Q: What does r2SCAN+U give for Fe10O11 (P-1)?
A: The rms displacement along one axis at 0 K (Fe) is 0.042 Å and the rms displacement along one axis at 0 K (O) is 0.055 Å.

Q: What does r2SCAN give for rhombohedral RuCa3NaO6 (R-3c) (at 600 K)?
A: The cubic forces at classical thermal displacements percent of harmonic is 23, the four phonon percent of heat carrying phonons scattering is 12 and the tunnelling percent of conductivity is 27.

Task: estimate the r2SCAN result for alpha-Na2PtO3 (C2/c) (at 600 K).
Answer: frequency below which heat is carried in 100 nm grains (50%) 90 cm-1 and frequency below which heat is carried in 100 nm grains (90%) 189 cm-1

Q: What does r2SCAN give for tetragonal TiGeO4 (I-4m2)?
A: The vibrational free energy (50 K) is 79 meV/atom, the vibrational free energy (100 K) is 78 meV/atom, the vibrational free energy (200 K) is 72 meV/atom, the vibrational free energy (298 K) is 60 meV/atom, the vibrational free energy (600 K) is -11 meV/atom and the vibrational free energy (1000 K) is -159 meV/atom.

Task: estimate the r2SCAN+rVV10 result for monoclinic MgPSe2S (C2/m) (at 300 K).
Answer: lattice thermal conductivity 5.5 W/(m K), isotopically pure lattice thermal conductivity 5.6 W/(m K), lattice thermal conductivity in 100 nm grains 3.1 W/(m K), lattice thermal diffusivity 3.5 mm²/s, isochoric heat capacity 1.59 MJ/(m³ K) and heat capacity weighted anharmonic linewidth percent of frequency 1.7

Task: estimate the r2SCAN result for rhombohedral Zr3In2OF12 (R-3m).
Answer: electron Frohlich coupling 24.7, hole Frohlich coupling 13.7 and mean longitudinal polar phonon 37 meV

Task: estimate the HSE06 + spin-orbit coupling result for n-type carriers in cubic ZnTe (F-43m).
Answer: Seebeck coefficient at 600 K (doping 1e+18 per cm³) -321 μV/K, Seebeck coefficient at 600 K (doping 1e+19 per cm³) -151 μV/K and Seebeck coefficient at 600 K (doping 1e+20 per cm³) -124 μV/K

Task: estimate the r2SCAN result for cubic SnTiBa2O6 (Fm-3m).
Answer: formation energy -2.94 eV per atom

Q: What does r2SCAN and r2SCAN+rVV10 give for monoclinic GaIn2Ag3Se6 (C2)?
A: The highest polar longitudinal frequency is 252 cm-1.

Q: What does r2SCAN + spin-orbit coupling give for hexagonal CuBaP (P63/mmc) (remark: The undoped crystal's own electrons and holes change the coefficient by 10 μV/K or more up to 10²⁰ per cm³ at 300 K, up to 10²¹ at 600 K and up to 10²¹ at 900 K, and the second set's often at heavier doping and lower temperature too. Those values, of which some even have their sign reversed, hang on the overlap, and on giving electrons and holes the same relaxation time. r2SCAN can close a real gap. HSE06 gives these bands no gap)?
A: The undoped Seebeck coefficient with scattering by density of states (300 K) is 2 μV/K, the undoped Seebeck coefficient with scattering by density of states (600 K) is 3 μV/K and the undoped Seebeck coefficient with scattering by density of states (900 K) is 4 μV/K.

Q: What does r2SCAN + spin-orbit coupling give for hole transport in monoclinic BeZnS2 (Cm)?
A: The Seebeck coefficient at 900 K (doping 1e+18 per cm³) is 689 μV/K, the Seebeck coefficient at 900 K (doping 1e+19 per cm³) is 491 μV/K, the Seebeck coefficient at 900 K (doping 1e+20 per cm³) is 301 μV/K and the Seebeck coefficient at 900 K (doping 1e+21 per cm³) is 150 μV/K.

Task: estimate the r2SCAN result for triclinic ordered NiGe0.125Si0.875 (P-1) (at 300 K) (remark: metallic, and in good metals electrons carry most of the heat; the lattice part leaves out scattering by electrons, so may be too high).
Answer: lattice thermal conductivity 7.4 W/(m K), isotopically pure lattice thermal conductivity 7.5 W/(m K), lattice thermal conductivity in 100 nm grains 4.9 W/(m K), lattice thermal diffusivity 2.5 mm²/s, isochoric heat capacity 3.01 MJ/(m³ K) and heat capacity weighted anharmonic linewidth percent of frequency 1.1